| Compound | Space group | Case | Theory | Remark | Highest optical phonon frequency at Γ [cm-1] |
|---|---|---|---|---|---|
| AlBN2 | Pm, no. 6 | uniaxially strained by +1% along [100] | rVV10 | without LO-TO splitting | 1394 |
| CuNiGe4 | R-3m, no. 166 | - | SevenNet-l3i5 (machine-learned potential) | without LO-TO splitting | 208 |